First-principles data

With DFT-PBEsol, we obtain for a (100) slab of InGa$_4$Sb$_5$ in I$\bar{4}$ (19.6 Å thick film) an E$_{vac}$ − E$_{VBM}$ of 4.74 eV.
Calculations on a neutral O vacancy (V$_\text{O}$) (next to 1 In and 2 Ta) in indium tantalate (InTaO$_4$) in I4$_1$md (24-atom host supercell) with DFT (r2SCAN) yield a mean outward displacement of first-shell atoms from the defect site of -0.112 Å and a maximum change in position of a host atom of 0.824 Å.
With r²SCAN+D3(BJ), we obtain for S substituting for Br in Sr2H2BrI in P4mm (1 in 4) a calculated max. energy gap near E$_F$ of 2.975 eV and a calculated HOMO-LUMO gap of 0.469 eV.
With MACE-MPA-0 (machine-learned potential), we obtain for As on the Ag site (As$_\text{Ag}$) in silver indium selenide (AgInSe$_2$) in R$\bar{3}$m (sublattice concentration 1/13) a ΔE$_{sub}$ of 0.30 eV.
Calculations on Se on the Te site (Se$_\text{Te}$) in Sn$_4$Sb$_3$Te in Cmmm (sublattice concentration 1/4) with hybrid DFT (HSE06) yield a D(E) averaged from about 0.4 eV below to about 0.4 eV above E$_F$ of 0.406 states/eV per atom.
With M08-SO, we obtain for Mo substituting for P in Ag3PS4 in Pmn21 (1 in 4) a calculated HOMO-LUMO gap of 3.729 eV, a total spin magnetic moment of the cell of 1 μB and a highest spin magnetic moment among all atomic sites of 0.893 μB.
Calculations on In$_2$Ga$_2$BNP$_4$ in Cm with DFT-PBEsol yield an enthalpy of formation of -0.14 eV atom⁻¹.
With DFT (r2SCAN), we obtain for BaAuIn$_2$Ge in I4mm a lattice parameter along the a axis of 4.714 Å and a c-axis length of 11.69 Å.
Calculations on BaY$_2$O$_2$ in I4/mmm with DFT (LDA) yield a V/N of 26.3 A^3/atom.
With DFT-PBEsol, we obtain for Zn on the Sn site (Zn$_\text{Sn}$) (6-fold site) in LaRuSn$_3$ in I4mm (sublattice concentration 1/15) a D(E) averaged from about 0.4 eV below to about 0.4 eV above E$_F$ of 0.494 states/eV per atom.
Calculations on ScInGaAlN4 in Pm with DFT-PBEsol yield a relative permittivity ε$_r$ (electronic contribution, averaged over directions) of 6.277 and a long-wavelength refractive index n$_∞$ averaged over polarisation directions of 2.505.
Calculations on Sr2Cu7AgAs4 in Cc (far pair) with DFT (r2SCAN) yield a shortest Ag–Ag distance of 4.698 Å.
With DFT-PBEsol, we obtain for I substituting for Se (site 2 of 2) in Y8GaSe4S3 in R-3m (1 in 8) a ΔE$_{sub}$ of 1.92 eV.
With DFT-PBEsol, we obtain for CsHgFCl$_2$ in P2$_1$/m a m$_e$* of 0.53 m0.
Calculations on Sc on the Ca site (Sc$_\text{Ca}$) (17-fold site) in CaSi$_3$ in I4/mmm (sublattice concentration 1/16) with PET-OMAD-S (machine-learned potential) yield a ΔE$_{sub}$ of -0.05 eV.
With hybrid DFT (HSE06), we obtain for the (110) surface of InAlBi2 in I-42d (7.0 Å film) a calculated band gap of 0.46 eV.
With hybrid DFT (HSE06), we obtain for Pb on the Au site (Pb$_\text{Au}$) in K$_2$AuP in Cmcm (sublattice concentration 1/8) a calculated max. energy gap near E$_F$ of 0.510 eV and a calculated HOMO-LUMO gap of 0.000 eV.
With SevenNet-l3i5 (machine-learned potential), we obtain for Cs$_3$RbBr$_4$F$_4$ in Amm2 an enthalpy of formation of -1.89 eV atom⁻¹.
With DFT (r2SCAN), we obtain for a (10$\bar{1}$0) slab of Nb$_2$V$_3$Fe in P6$_3$/mmc (12.9 Å thick film) a work function of 4.24 eV.
With optPBE-vdW, we obtain for a (100)-oriented slab of BaAg$_2$Ge$_2$ (≈9 Å thick, Ag → Au substitution at the outermost Ag sites) (remark: doubtful) a D(E) averaged from about 0.2 eV below to about 0.2 eV above E$_F$ of 0.528 states/eV per atom.
With DFT (r2SCAN), we obtain for Zr$_6$CN$_3$ in C2 a transverse elastic wave velocity in the polycrystal of 4.205 km s⁻¹ and an elastic-constant Debye temperature T$_D$ of 563.3 K.
With hybrid DFT (HSE06), we obtain for a (11$\bar{2}$0) slab of Cd$_2$Zn$_2$S$_3$Se in R3m (6.0 Å thick film) a mean NN distance of 2.382 Å, a slab thickness between the outermost nuclei of 4.428 Å and a shortest nearest-neighbor distance of 2.263 Å.
Calculations on Li7VN4 in P42/nmc with DFT (LDA) yield a calculated max. energy gap near E$_F$ of 2.247 eV and a calculated HOMO-LUMO gap of 2.247 eV.
Calculations on Cd$_3$O$_2$Cl$_2$ in P2$_1$/c with hybrid DFT (HSE06) yield a shortest nearest-neighbor distance of 2.135 Å.